Simulation summary

| formula | space group | method | result |
|---|---|---|---|
| VTl2HCl6 | #14 | r²SCAN+U+rVV10 | saturation magnetic polarisation J_s 0.091 T |
| rubidium scandium uranium selenide Rb3ScU2Se6 | #12 | r²SCAN+rVV10 | saturation magnetic polarisation J_s 0.19 T |
| francium copper tin fluoride Fr2Cu3SnF12 | #166 | r2SCAN | saturation magnetic polarisation J_s 0.039 T |
| rubidium thallium neptunium bromide Rb2TlNpBr6 | #14 | r²SCAN+rVV10 | saturation magnetic polarisation J_s 0.12 T |
| CsRbNpS3 | C2/c | r²SCAN+rVV10 | saturation magnetic polarisation J_s 0.16 T |
| cobalt gallium germanide Co5Ga4Ge | #123 | r2SCAN | saturation magnetic polarisation J_s 0.11 T; P(E_F) 10 % |
| cesium sodium vanadium chloride CsNaVCl6 | #5 | r²SCAN+U+rVV10 | saturation magnetic polarisation J_s 0.040 T |
| ScFeGa | C2/m | r2SCAN | saturation magnetic polarisation J_s 0.42 T; P(E_F) 3 % |
| Ba2EuI6 | P-62m | r²SCAN+rVV10 | saturation magnetic polarisation J_s 0.23 T |
| SrNbV2O8 | P-3m1 | r²SCAN+U | saturation magnetic polarisation J_s 0.064 T; P(E_F) 100 % |
| CsBaO4 | #141 | r2SCAN | saturation magnetic polarisation J_s 0.096 T; P(E_F) -100 % |
| WFeB2 | Amm2 | r2SCAN | saturation magnetic polarisation J_s 0.70 T; P(E_F) -16 % |
| LiV2O3(PO4) | P21 | r²SCAN+U | saturation magnetic polarisation J_s 0.20 T |
| europium gallium germanide Eu3Ga4Ge6 | #12 | r2SCAN | saturation magnetic polarisation J_s 0.86 T; P(E_F) 49 % |
| V-Cr-Mn compound V6Cr5Mn | #71 | r2SCAN | saturation magnetic polarisation J_s 0.26 T; P(E_F) -68 % |
| potassium indium plutonium bromide KIn2PuBr6 | #146 | r²SCAN+U | saturation magnetic polarisation J_s 0.15 T |